DFT results

Q: What does HSE06 give for a silicon-on-hafnium antisite neighboring a fluorine dopant on an oxygen site in zircon-type HfSiO$_{4}$ (most stable configuration of each charge state) (remark: not checked against measurements)?
A: The ΔE^f (q = +1, E$_{F}$ = E$_{v}$, hydrostatic, ΔV/V$_{0}$ = -1.5%) is -142 meV, the ΔE^f (q = +1, E$_{F}$ = E$_{v}$, hydrostatic, ΔV/V$_{0}$ = +1.5%) is 115 meV, the formation enthalpy change of the defect in charge state +1 with -2% equibiaxial strain in the (001) plane, Fermi energy at the valence-band edge is -680 meV, the formation enthalpy change of the defect in charge state +1 with +2% equibiaxial strain in the (001) plane, Fermi energy at the valence-band edge is 507 meV, the strain-induced shift in formation energy for the lowest-energy defect orientation, uniaxial stress along [100], -1% strain, q = +1, E$_{F}$ = E$_{VBM}$ is -232 meV and the strain-induced shift in formation energy for the lowest-energy defect orientation, uniaxial stress along [100], +1% strain, q = +1, E$_{F}$ = E$_{VBM}$ is 46 meV.

Task: estimate the HSE06 result for a titanium dopant on a zirconium site neighboring a magnesium dopant on a zirconium site in baddeleyite (ZrO$_{2}$) (most stable configuration of each charge state) (remark: not checked against measurements).
Answer: formation energy relative to the unstrained crystal at -1.5% hydrostatic volume strain, defect charge 0 -98 meV, formation energy relative to the unstrained crystal at +1.5% hydrostatic volume strain, defect charge 0 105 meV, E$_{form}$(ε$_{biax}$ = -2%) − E$_{form}$(ε$_{biax}$ = 0), (001) plane, q = 0 -286 meV, E$_{form}$(ε$_{biax}$ = +2%) − E$_{form}$(ε$_{biax}$ = 0), (001) plane, q = 0 167 meV, ΔE$_{f}$ (q = 0) at -1% strain under uniaxial stress along [100] 6 meV and ΔE$_{f}$ (q = 0) at +1% strain under uniaxial stress along [100] -3 meV

Task: estimate the HSE06 result for Cl on O's site next to Ga on Al's site in α-Al2O3 (R-3c) (in its lowest form at each charge) (remark: the supercell may bias an open shell's anisotropy; a charge isn't stable at this strain; not checked against measurements).
Answer: ΔE^f (q = +2, E$_{F}$ = E$_{v}$, hydrostatic, ΔV/V$_{0}$ = -1.5%) 408 meV and formation enthalpy change of the defect in charge state +2 with -2% equibiaxial strain in the (001) plane, Fermi energy at the valence-band edge 966 meV

Q: What does PBEsol give for a beryllium dopant on a titanium site in rocksalt TiC (#225) (remark: not checked against measurements)?
A: The formation energy change ΔE$_{form}$ for a -1.5% hydrostatic change in cell volume is -44 meV, the formation energy change ΔE$_{form}$ for a +1.5% hydrostatic change in cell volume is 34 meV, the formation energy shift under +2% in-plane biaxial strain on (001) is 5 meV, the change in defect formation energy at -1% strain under uniaxial stress along [100] is -29 meV and the change in defect formation energy at +1% strain under uniaxial stress along [100] is 6 meV.